{"formula": "orthorhombic chromium monoboride", "case": "nonmagnetic calculation", "xc": "r2SCAN", "rigidity modulus [GPa]": 242, "Young's modulus [GPa]": 580}
{"formula": "tetragonal Fr5I3BrCl", "sg": "P4mm, no. 99", "xc": "r2SCAN+rVV10", "ΔH_f [eV/atom]": -1.88}
{"formula": "Mn3FeSb4", "sg": "P63/mmc", "xc": "r2SCAN", "average volume per atom [A^3/atom]": 20.9}
{"formula": "KFeI4", "sg": "I41/a", "xc": "r2SCAN+rVV10", "average volume per atom [A^3/atom]": 41.1}
{"formula": "orthorhombic Na2GeP2", "sg": "Ibam, no. 72", "xc": "r2SCAN", "ΔH_f [eV/atom]": -0.39}
{"formula": "monoclinic CdAlSiN3", "sg": "Cc, no. 9", "xc": "HSEsol", "average volume per atom [A^3/atom]": 11.1}
{"formula": "chalcopyrite zinc silicon diarsenide", "sg": "I-42d, no. 122", "xc": "HSE06", "calculated E_g^dir [eV]": 1.75, "experiment": "smallest direct gap 2.12 eV (chalcopyrite, 300 K, A transition, pseudodirect material)"}
{"formula": "MnO", "sg": "Pa-3", "xc": "r2SCAN+U", "max. atomic moment [Bohr magnetons]": 3.95, "volume magnetization μ_0M [T]": 0.00, "FM stabilisation energy against the most favourable competing order [meV per magnetic atom]": -199.4, "experiment": "MnO (Fm-3m): ordered moment 4.79 μB (for Mn)"}
{"formula": "tetragonal Sr3Cd2Zn4Ga6", "sg": "I4/mmm, no. 139", "xc": "r2SCAN", "net magnetization [μB per atom]": 0.00}
{"formula": "orthorhombic K2SrI4", "sg": "Imma, no. 74", "xc": "r2SCAN+rVV10", "D_calc [g cm⁻³]": 3.21, "cohesive energy (E_coh) [eV/atom]": 3.12}
{"formula": "rhombohedral sodium metagallate", "sg": "R-3m, no. 166", "xc": "r2SCAN", "net magnetization [μB per atom]": 0.00}
{"formula": "CrGe2O6", "sg": "Amm2", "xc": "r2SCAN+U", "calculated VBM–CBM gap [eV]": 0.00}
{"formula": "La2Co15Al2", "sg": "R-3m", "xc": "r2SCAN", "max. atomic moment [Bohr magnetons]": 1.83, "volume magnetization μ_0M [T]": 1.06, "modulus of the electron spin polarization P(E_F) [%]": 47, "FM stabilisation energy against the most favourable competing order [meV per magnetic atom]": 162}
{"formula": "cubic CaYNi4", "sg": "F-43m, no. 216", "xc": "r2SCAN", "average volume per atom [A^3/atom]": 15.0}
{"formula": "YOBr", "sg": "R-3m", "xc": "G0W0 with the Bethe-Salpeter equation (from r2SCAN)", "lowest zero-momentum exciton energy E_X (G0W0/BSE) [eV]": 5.74, "calculated binding energy of the exciton associated with the optical gap [eV]": 0.74}
{"formula": "monoclinic La2FeVO6", "sg": "P2_1/c, no. 14", "xc": "r2SCAN+U", "max. atomic moment [Bohr magnetons]": 3.95, "volume magnetization μ_0M [T]": 0.29, "FM stabilisation energy against the most favourable competing order [meV per magnetic atom]": -59}